Simulation summary

compound & method & remark & energy barrier measured from the isolated adsorbed reactants [eV] \\
\hline
RuO(C$_2$H$_5$)F$_3$ + H → RuOF$_3$ + C$_2$H$_6$ reaction with all species adsorbed on Ru(0001) & optB88-vdW//rev-vdW-DF2 & the same calculation in rev-vdW-DF2 missed its lab check; only an estimate, as no saddle converged & 1.13 \\